First-principles data

Sc2VTe5 [No. 5]
functional: r2SCAN+rVV10
maximum on-site magnetic moment: 2.39 Bohr magnetons
magnetisation μ_0M: 0.00 T
energy advantage of parallel spin alignment over the best alternative arrangement: -10 meV per magnetic atom

KSr2Ni2O6 [No. 15]
functional: r2SCAN+U
maximum on-site magnetic moment: 1.95 Bohr magnetons
magnetisation μ_0M: 0.00 T
energy advantage of parallel spin alignment over the best alternative arrangement: -5 meV per magnetic atom

MnFeSe2I [No. 47]
functional: r2SCAN+rVV10
remark: the magnetic order is undecided
maximum on-site magnetic moment: 3.74 Bohr magnetons
magnetisation μ_0M: 0.00 T
Fermi-level spin polarization magnitude: 0.00 %
energy advantage of parallel spin alignment over the best alternative arrangement: -394 meV per magnetic atom

NaCu2ScF8 [No. 97]
functional: r2SCAN+U
maximum on-site magnetic moment: 0.80 Bohr magnetons
magnetisation μ_0M: 0.00 T
energy advantage of parallel spin alignment over the best alternative arrangement: -1 meV per magnetic atom